{"compound": "C", "space_group": "Fd-3m", "system": "Sc on C's site, net spin 1 μB at charge 0 and 0 μB at charge -1", "method": "DD-r2SCAN", "remark": "a lower electronic state was found; such values missed their lab check", "vertical transition energy for radiative electron capture, initial charge state 0 [eV]": 3.00, "vertical defect-to-conduction-band transition energy, initial charge -1 [eV]": 3.97, "vertical emission energy for radiative hole capture at charge state -1 [eV]": 1.62, "vertical optical ionization energy, hole to the valence band, initial charge state 0 [eV]": 2.59}
{"compound": "Co_3/CH3–Si(111) (one CH3 on each top-layer Si atom)", "system": "unreacted with the surface", "method": "r2SCAN+rVV10", "remark": "this method missed its lab check; may include a change of the surface itself; an atom lies within the surface; the lowest form lies wholly beneath the top layer; the two forms lie at unlike depths, so it's no preference of shape; the flat form isn't level", "heaped or upright form energy, taken relative to the flat-lying form [eV]": 3.22}
{"compound": "amorphous InGaZnO4", "system": "Ga atom (with a share of the trapped electrons; neighbours O at 1.86, 1.91 and 1.95 Å; nearest metal Ga at 2.54 Å; 1.65 Å from the defect) at an O vacancy holding one H (charge -1; as H on metal; the missing O was bonded to 1 In and 2 Ga; nearest metals Ga at 1.7 Å, Ga at 1.8 Å, In at 2.4 Å, Zn at 2.8 Å and Zn at 3.2 Å)", "method": "r2SCAN meta-GGA", "remark": "a learned potential made the glass; metals trap two of the electrons, and in HSE06 such forms are almost never as stable as charge +1", "number of s electrons gained within the atom's sphere on introducing the defect": 0.10}
{"compound": "c-BN", "system": "C_B–C_B complex, charge +1, spin 1/2, about Cs symmetry, nucleus: B with 4 N at 1.55 to 1.57 Å, 2.35 Å from the atom with the most spin, mean of 2 alike", "method": "DD-PBE0 on HSE06 geometries", "a_iso(¹¹B) [MHz]": 19.0, "A_dip(¹¹B) (A∥ = A_iso + 2A_dip) [MHz]": 1.56, "¹¹B quadrupolar coupling constant C_Q [MHz]": 0.40, "site spin magnetisation (Voronoi-cell integration) [electrons]": 0.020}
{"compound": "amorphous In-Ga-O with In:Ga = 2:1", "system": "O atom (bonded to 3 In and 1 Ga; 3.09 Å from the defect) at an O vacancy holding one H (charge +1; as H on metal; the missing O was bonded to 4 In; nearest metals In at 2.0 Å, In at 2.2 Å, In at 2.3 Å, In at 2.6 Å and In at 3.6 Å)", "method": "HSE06 on r2SCAN geometries", "remark": "such values missed their lab check; a learned potential made the glass", "¹⁷O C_Q [MHz]": 1.64}
{"compound": "Hf on Si's site near the interface of orthorhombic Hf0.5Zr0.5O2(100) on amorphous SiO2", "system": "2.1 Å into the amorphous SiO2 from interface 2, at a site bonded to 4 O, Fermi level at the VBM of orthorhombic Hf0.5Zr0.5O2, against hcp Hf and Si", "method": "r2SCAN meta-GGA", "remark": "one site in one model; includes a wider rearrangement of the stack; its depth differs with its charge; not checked against measurements", "ΔH_f (q = +2) [eV]": -2.90}
{"compound": "bare Si(001)-(2×1) surface, biaxial strain −3.0%", "system": "reaction Ga (second layer) + Si (top layer) → Ga (top layer) + Si (second layer) (direct exchange between the top two layers; the two bonded atoms swap places directly, with no adatom or vacancy to help), 2.22 nm² surface cell", "method": "r2SCAN+rVV10", "remark": "not checked against measurements; the reference surface relaxed to a lower form", "ΔE‡ [eV]": 0.99}
{"compound": "Ta", "space_group": "P42/mnm", "system": "C trapped at a vacancy, the lowest of the inequivalent Ta sites", "method": "PBEsol on rescaled r2SCAN geometries", "remark": "not checked against measurements; includes the vacancy's move to another kind of site", "base-10 logarithm of the number of vacancies per host atom needed to bind half of the carbon atoms at 100 °C": -5.7, "base-10 logarithm of the number of vacancies per host atom needed to bind half of the carbon atoms at 400 °C": -3.3, "base-10 logarithm of the number of vacancies per host atom needed to bind half of the carbon atoms at 800 °C": -2.2}
{"compound": "stibnite Sb2S3", "space_group": "Pnma", "system": "vanadium (V, which isn't a vacancy) on Sb's site, on the 4c site with 5 S neighbours at a mean 2.70 Å", "method": "HSE06 hybrid DFT", "remark": "less sure for a partly filled d or f shell; this method missed its lab check", "(+/0) level relative to the valence band maximum [eV]": 0.45, "(+/0) level's depth below the conduction band minimum [eV]": 1.39, "(0/-) level relative to the valence band maximum [eV]": 0.93, "(0/-) level's depth below the conduction band minimum [eV]": 0.91}
{"compound": "monoclinic HfO2", "space_group": "P21/c, No. 14", "system": "Ti_Hf–V_O complex, lowest-energy configuration for each charge state", "method": "HSE06 hybrid DFT", "remark": "the supercell may bias an open shell's anisotropy; not checked against measurements", "defect level E(+2/+1) − E_v, hydrostatic strain with ΔV/V₀ = -1.5% [eV]": 3.111, "defect level E(+2/+1) − E_v, hydrostatic strain with ΔV/V₀ = +1.5% [eV]": 3.061, "thermodynamic transition level ε(+2/+1) relative to the valence band maximum under -2% biaxial strain in the (001) plane [eV]": 3.210, "thermodynamic transition level ε(+2/+1) relative to the valence band maximum under +2% biaxial strain in the (001) plane [eV]": 3.034, "(+2/+1) charge transition level above the VBM at -1% strain under uniaxial stress along [100] [eV]": 3.109, "(+2/+1) charge transition level above the VBM at +1% strain under uniaxial stress along [100] [eV]": 3.046}
{"compound": "hexagonal GeO2", "system": "Al_Ge–V_O complex, charge 0, spin 1/2, about C1 symmetry, nucleus: O with 2 Ge at 1.74 to 1.78 Å, 1.78 Å from the atom with the most spin", "method": "DD-PBE0 on HSE06 geometries", "remark": "the sign means little, as η is near 1", "e²qQ/h for ¹⁷O [MHz]": -6.75}
{"compound": "bare W(110) surface", "system": "one impact of a neutral 25 eV H atom, 0 K slab, normal-incidence trajectory whose line lies 0.87 Å from one W at the top and 0.84 Å from another W 2.1 Å under the top, taken at the projectile's force maximum", "method": "r2SCAN meta-GGA", "remark": "not checked against measurements; one trajectory, not a mean; leaves out the loss to the electrons, which may be larger", "potential energy referenced to the undisturbed surface and a distant projectile [eV]": 20.91}
{"compound": "amorphous In-Zn oxide (In:Zn = 5:1)", "system": "O atom (bonded to 3 In at 2.08 to 2.14 Å), defect-free, quenched sample 6", "method": "r2SCAN meta-GGA", "remark": "such values missed their lab check; a learned potential made the glass", "¹⁷O C_Q [MHz]": 5.63, "quadrupolar asymmetry parameter η_Q": 0.29}
{"compound": "4H-SiC", "system": "Cl_C–F_i complex, at the h site of C, total magnetic moment 1 μ_B for q = +1 and 0 μ_B for q = 0", "method": "DD-r2SCAN", "remark": "such values missed their lab check", "Franck–Condon relaxation energy in charge state +1 after a vertical transition from charge state 0 [eV]": 0.48, "S_HR in charge state +1, from the geometry of charge state 0": 7.6, "effective phonon frequency ħΩ for charge state +1 in the +1/0 configuration coordinate diagram [meV]": 57, "Franck–Condon relaxation energy in charge state 0 after a vertical transition from charge state +1 [eV]": 0.32, "S_HR in charge state 0, from the geometry of charge state +1": 5.0, "effective phonon frequency ħΩ for charge state 0 in the +1/0 configuration coordinate diagram [meV]": 55}
{"compound": "cubic Y2O3", "space_group": "Ia-3, No. 206", "system": "O_i–O_i complex, charge -1, spin 1/2, about C1 symmetry, nucleus: O with 1 O at 2.22 Å and 4 Y at 2.26 to 2.36 Å, 2.22 Å from the atom with the most spin", "method": "DD-PBE0 on HSE06 geometries", "remark": "this charge is never the stable one", "¹⁷O isotropic hyperfine coupling constant [MHz]": -72.4, "anisotropic ¹⁷O hyperfine coupling constant b (A∥ = a + 2b) [MHz]": -59.7, "e²qQ/h for ¹⁷O [MHz]": -5.92, "site spin magnetisation (Voronoi-cell integration) [electrons]": 0.369}
{"compound": "gas-phase reaction PtF6 + HCl → PtClF5 + HF", "method": "ωB97X-D3(BJ)", "interatomic distance R(Pt-Cl) of the newly created bond in the first product [Å]": 2.23, "Mayer bond order between the newly bonded Pt and Cl atoms in the first product": 0.96, "Hirshfeld charge of Pt in the first product [e]": 0.91, "r(H–F) for the bond formed in the second product [Å]": 0.93, "Mayer's bond order for the new hydrogen-fluorine bond in the second-listed product": 0.97}
{"compound": "sinoite (Si2N2O)", "system": "B_Si–F_O complex, charge -1, spin 1/2, about C1 symmetry, nucleus: N with 3 Si at 1.69 to 1.79 Å, 1.79 Å from the atom with the most spin", "method": "r2SCAN on HSE06 geometries", "remark": "this charge is never the stable one", "C_Q(¹⁴N) [MHz]": -2.09, "site spin magnetisation (Voronoi-cell integration) [electrons]": 0.026}
{"compound": "the aqueous cleavage of the Ge-N bond of GeF3-NH2 (a cluster model of the oxidised surface of a nitride of Ge) by HF with H3O⁺", "system": "3 further explicit waters, etchant at 1 mol/L, its parts already together, associative path", "method": "r2SCAN-D4/SMD//B3LYP-D4", "remark": "this method missed its lab check; the change with temperature is unreliable", "log10 of the reaction rate per bond in 1/s from the Eyring equation at 80 °C with the preassociated etchant complex at 1 M": -1.6}
{"compound": "alpha-quartz SiO2", "space_group": "P3221", "system": "N on O's site next to interstitial Li, net spin 1 μB at charge -1 and 0 μB at charge -2, in a metastable form at charge -1", "method": "HISS", "remark": "one charge is never the lowest (negative U); the pair isn't bound at some charges", "generalised configuration coordinate offset ΔQ between the -1 and -2 charge states [amu^½ Å]": 10.73, "largest shift in atomic position between the relaxed -1 and -2 charge states [Å]": 1.25}
{"compound": "Si2CN4", "space_group": "Aea2", "system": "interstitial P", "method": "DD-RSH-CAM", "remark": "a lower state may be missing; the carriers may be the host's own; a charge may not be stable; this method missed its lab check", "(-/2-) level relative to the valence band maximum [eV]": 5.61, "(-/2-) level's depth below the conduction band minimum [eV]": 1.85, "(2-/3-) level relative to the valence band maximum [eV]": 6.10, "(2-/3-) level's depth below the conduction band minimum [eV]": 1.36}
{"compound": "GaAlAs2 (P-4m2) with Be on 12.5% of the Ga sites (1.4×10²¹ cm⁻³)", "system": "ordered alloy, periodic array of neutral dopants, at the undoped r2SCAN lattice, no spin-orbit coupling", "method": "TASK on r2SCAN geometries", "remark": "not checked against measurements", "root-mean-square matrix element for hole scattering by dopants, multiplied by the cell volume, at wavevector transfer 0.78 Å⁻¹ and 0.23 eV from the band edge [eV Å³]": 23}
{"compound": "cyclo[CCCH2CHCHCHCHCH] adsorbate on the Al/Cu-terminated (101) surface of the θ phase of CuAl2", "method": "rev-vdW-DF2", "d(C_ads–Al_surf), shortest [Å]": 2.02, "d(C_ads–Cu_surf), shortest [Å]": 2.15, "longest carbon-carbon bond length in the adsorbate [Å]": 1.54}
{"compound": "amorphous In-Ga-Zn-O (In:Ga:Zn = 3:1:2)", "system": "Zn atom (bonded to 4 O; 2.89 Å from the defect) at an O vacancy with one H 2.8 Å away (charge -1; as H on metal; the missing O was bonded to 1 In, 1 Ga and 2 Zn; the metals nearest to the vacant site are Ga at 1.5 Å, In at 1.8 Å, Zn at 2.7 Å, Zn at 2.9 Å and Zn at 3.0 Å)", "method": "LAK on r2SCAN geometries", "remark": "such values missed their lab check; a learned potential made the glass; it may ionize in a larger cell; metals trap two of the electrons, and in HSE06 such forms are almost never as stable as charge +1; the sign means little, as η is near 1", "⁶⁷Zn NMR quadrupolar coupling parameter C_Q [MHz]": -13.2}
{"compound": "baddeleyite (ZrO2)", "system": "N_O–Ti_Zr complex, charge 0, spin 1/2, on the O site with 3 Zr at a mean 2.09 Å, about C1 symmetry, nucleus: Zr with 6 O at 2.05 to 2.25 Å and 1 N at 2.18 Å, 2.18 Å from the atom with the most spin", "method": "r2SCAN on HSE06 geometries", "remark": "this charge is never the stable one", "site spin magnetisation (Voronoi-cell integration) [electrons]": 0.001}